{"formula": "In4PSb3", "sg": "#160", "xc": "GGA-PBEsol", "enthalpy of formation [eV per atom]": -0.1}
{"formula": "AgF2H", "sg": "#166", "xc": "SevenNet-0+D3(BJ) (machine-learned potential)", "enthalpy of formation [eV per atom]": -1.3}
{"formula": "Al6NiCo5", "sg": "#10", "xc": "MACE-MPA-0 (machine-learned potential)", "enthalpy of formation [eV per atom]": -0.6}
{"formula": "Sn3Ge2", "sg": "#8", "xc": "LDA", "enthalpy of formation [eV per atom]": 0.2}
{"formula": "Sb4S3Te3", "sg": "#10", "xc": "MACE-MPA-0+D3(BJ) (machine-learned potential)", "enthalpy of formation [eV per atom]": -0.2}
{"formula": "Co2Pt2Cu", "sg": "Imm2", "xc": "PET-OMat-S (machine-learned potential)", "enthalpy of formation [eV per atom]": 0.0}
{"formula": "ErSeO3Cl", "sg": "#62", "xc": "GGA-PBEsol", "enthalpy of formation [eV per atom]": -2.0}
{"formula": "Ru2CoAl3", "sg": "P-3m1", "xc": "GGA-PBEsol", "enthalpy of formation [eV per atom]": -0.6}
{"formula": "Bi2Ba3", "sg": "#164", "xc": "r²SCAN", "enthalpy of formation [eV per atom]": -1.1}
{"formula": "PdFe3Mn2", "sg": "#12", "xc": "MACE-MPA-0 (machine-learned potential)", "enthalpy of formation [eV per atom]": 0.1}
{"formula": "Zr4VIrGa2", "sg": "I4/mmm", "xc": "SevenNet-0 (machine-learned potential)", "enthalpy of formation [eV per atom]": -0.5}
{"formula": "CaAg2GeF8", "sg": "Cmmm", "xc": "GGA-PBEsol", "enthalpy of formation [eV per atom]": -2.3}
{"formula": "lithium hafnium chloride (Li2HfCl6)", "sg": "#148", "case": "isolated sheet, layer number N = 1", "xc": "r²SCAN+D3(BJ)", "enthalpy of formation [eV per atom]": -2.1}
{"formula": "Cu4Ni3", "sg": "#12", "xc": "PET-OMat-S (machine-learned potential)", "enthalpy of formation [eV per atom]": 0.0}
{"formula": "PoSe3", "sg": "#229", "xc": "r²SCAN", "enthalpy of formation [eV per atom]": 0.2}
{"formula": "Al3PtTi2", "sg": "#65", "xc": "LDA", "remark": "doubtful: it includes the strain energy of another functional's geometry", "enthalpy of formation [eV per atom]": -0.7}